## W (Im-3m), in shear on (110) along [001], other stresses relaxed
DFT-r2SCAN results
bond length d of the most stretched W–W pair at a shear strain of 17.5%: 3.040 Å
bond length d of the most stretched W–W pair at a shear strain of 21%: 3.108 Å
bond length d of the most stretched W–W pair at a shear strain of 24.5%: 3.176 Å
bond length d of the most stretched W–W pair at a shear strain of 28%: 3.245 Å
bond length d of the most stretched W–W pair at a shear strain of 31.5%: 3.313 Å
bond length d of the most stretched W–W pair at a shear strain of 35%: 3.382 Å